Simulation summary

| Crystal | Symmetry | System | Method | Remark | Result |
|---|---|---|---|---|---|
| HfSnS2Te2 | P3m1 | bismuth substituting for tellurium (site 4 of 4), 1 out of 12 | SCAN+rVV10 | doubtful: it includes the strain energy of another functional's geometry | substitution energy 1.5 eV |
| Mg3IrGa3Ge2 | P-62m | (10-10) surface, 17.7 Å film | r²SCAN+rVV10 | doubtful: it includes the strain energy of another functional's geometry | E_surf 1.0 J/m² |
| zinc tungstate | P21/c | - | HSE06 | - | theoretical minimum vertical band gap 2.170 eV |
| La2Mn3RhP4 | P-4m2 | neutral phosphorus monovacancy (next to 4 Mn), 30-atom simulation cell | r2SCAN | - | N(E) within ~0.4 eV of EF 0.615 states/eV per atom; degree of spin polarisation around EF -8.52 %; net magnetic moment of the simulation cell (spin only) 33.02 Bohr magnetons; maximum atom-resolved spin moment 3.616 Bohr magnetons |
| PtNiAl2 | Fm-3m | - | r2SCAN | - | ΔEf -0.9 eV per atom |
| TaNb2MoGe8 | Pm | - | HSE06 | - | N(E) within ~0.4 eV of EF 0.358 states/eV per atom |
| SrCa5Sn10 | Amm2 | - | r2SCAN | - | ρ_calc 5.282 g/cm³; average nearest-neighbour interatomic distance 3.119 Å; cell parameter a 10.64 Å; lattice parameter b 10.40 Å; lattice parameter c 8.381 Å; mean separation ⟨d⟩ between strontium and its 9 closest neighbors 3.419 Å |
| Cs2PbSbH | P21/m | (010) slab, thickness t = 7.0 Å | PET-MAD-S 1.6 (machine-learned potential) | - | E_surf 0.3 J/m² |